First-principles data

We ran DFT-r2SCAN on Si8C2SnGe5 (space group Fmm2) ([100]–[010] shear strain: +1.5%) and found that its density of states within about 0.4 eV of the Fermi level is 0.097 states/eV per atom, its energy relative to the unstrained cell is 0.653 meV/atom and its shear stress is 0.750 GPa.
We ran HSE12s on RhAgIr6 (space group P4/mmm) and found that its bulk modulus is 332 GPa.
When Au5Sn (space group R32) (-3% biaxial strain in the (11-20) plane) is calculated with DFT-r2SCAN, the calculated band gap is 0.00 eV. When unstrained Au5Sn (R32) is measured, the band gap is 0 eV (a metal, no gap).
We ran PET-MAD-S 1.6+D3(BJ) (machine-learned potential) on Pt3Nb2S8 (space group P-3m1) and found that its energy of formation is -0.67 eV per atom.